First-principles data

Calculations on a neutral Al vacancy (site 2 of 2) in Ga6Al2NP7 (Cm) (48-atom cell) with PBEsol yield a theoretical gap between filled and empty levels of 0.000 eV.
With HSE06, we obtain for a (110)-oriented surface of RuFeIrSi (#216) (8.3 Å film) a theoretical band gap of 0.00 eV.
With PET-OMat-S (machine-learned potential), we obtain for a Va_Cl× center in a sheet of LuHCl (24-atom cell, from the pure elements) a formation energy of 3.90 eV.
Calculations on the (100) surface of NbWMo2 (Immm) (6.3 Å film) with PET-OMAD-S (machine-learned potential) yield a surface energy of 3.56 J/m2.
Calculations on Re substituting for Ga in hexagonal InGaO3 (P63/mmc) (25% Re) with r2SCAN (remark: doubtful: the moment doesn't fit the electron count, so bands are partly filled on this k-mesh) yield a net spin moment of the cell of 1.102 μB and a largest spin moment on one atom of 0.920 μB.
Calculations on the (11-20) surface of Co4PdNi (P-6m2) (7.6 Å film) with PBEsol yield a surface energy of 2.51 J/m2.
Calculations on the (11-20) surface of CoPd2Ni4 (R3m) (6.4 Å film) with PBEsol yield a work function of 4.65 eV.
Calculations on a Mn_Co center (site 1 of 7) in Ru₃Rh₄Co₇ (#156) (4.76% Mn) with GAM yield a density of states within about 0.4 eV of the Fermi level of 1.174 states/eV per atom, a spin polarisation near the Fermi level of -23.75 %, a net spin moment of the cell of 40.96 μB and a largest spin moment on one atom of 3.372 μB.
With TM, we obtain for Ba₃Ag₂Au₂In₂ (#8) a density of states within about 0.4 eV of the Fermi level of 0.668 states/eV per atom.
Calculations on an isolated sheet of NiSe (#164) (1 layer) with PET-OMat-S (machine-learned potential) (remark: doubtful: it includes the strain energy of another functional's geometry) yield a formation energy of -0.25 eV/atom.
With PBEsol, we obtain for a neutral Si interstitial in BaMg2PtSi (I4mm) (25-atom cell) (remark: doubtful: the average over energy may be far from the value at the Fermi level itself, and can even change the other way) a density of states within about 0.4 eV of the Fermi level of 0.419 states/eV per atom.
Calculations on NiAgAl₃ (#160) with PBEsol yield a density of states within about 0.2 eV of the Fermi level of 0.455 states/eV per atom, a shear modulus (Hill average) of 42.36 GPa, a Young's modulus (Hill average) of 112.4 GPa, an elastic constant C11 of 153.1 GPa, an elastic constant C12 of 77.56 GPa and an elastic constant C13 of 85.34 GPa.